{"formula": "Mn5Ir", "sg": "P-62m", "case": "(10-10) slab, 15.1 Å film", "xc": "HISS", "density of states within about 0.2 eV of the Fermi level [states/eV per atom]": 0.461}
{"formula": "Zr4N3", "sg": "I4/mmm", "case": "(100) slab, 9.1 Å film", "xc": "HSE06", "density of states within about 0.2 eV of the Fermi level [states/eV per atom]": 0.465}
{"formula": "AuGeTe4", "case": "(100)-oriented slab, about 10 Å thick (on the ordered crystal's own axes), with Se for the outermost Te", "xc": "LDA", "remark": "doubtful", "density of states within about 0.2 eV of the Fermi level [states/eV per atom]": 0.450}
{"formula": "V3W2Mo3", "sg": "Immm", "case": "(100) slab, 6.1 Å film", "xc": "r2SCAN", "density of states within about 0.2 eV of the Fermi level [states/eV per atom]": 0.917}
{"formula": "BaNiSb", "sg": "P213", "case": "(001) slab, 10.2 Å film", "xc": "r2SCAN", "density of states within about 0.2 eV of the Fermi level [states/eV per atom]": 0.621}
{"formula": "BaGa2Si2", "sg": "Cmcm", "case": "(110) slab, 11.9 Å film", "xc": "PBEsol", "remark": "doubtful", "density of states within about 0.2 eV of the Fermi level [states/eV per atom]": 0.312}
{"formula": "Ti3VC2N2", "sg": "Cm", "xc": "PBEsol", "density of states within about 0.2 eV of the Fermi level [states/eV per atom]": 0.411, "shear modulus (Hill average) [GPa]": 206.1, "Young's modulus (Hill average) [GPa]": 501.0, "Poisson's ratio (Hill average)": 0.216, "longitudinal speed of sound in a polycrystal [km/s]": 10.18, "transverse speed of sound in a polycrystal [km/s]": 6.127}
{"formula": "Hf2AsP", "sg": "P63/mmc", "xc": "LDA", "density of states within about 0.2 eV of the Fermi level [states/eV per atom]": 0.229}